formula, system, functional, remark, ¹⁷O C_Q [MHz]
amorphous InGaZnO4 (cooled at 270 K/ps), "O atom (bonded to 1 In, 1 Ga and 1 Zn at 1.80 to 2.10 Å), defect-free, quenched sample 8", r²SCAN with semicore states, such values missed their lab check; a learned potential made the glass, 6.07